Simulation summary

Calculations on LiFeS₂ (lithium iron sulfide) [P1, no. 1] with r²SCAN yield a max. atomic moment of 3.50 μ_B, a saturation magnetisation μ_0M_s of 0.00 T and an energy of the lowest non-ferromagnetic order relative to the ferromagnetic state of -393 meV per magnetic atom.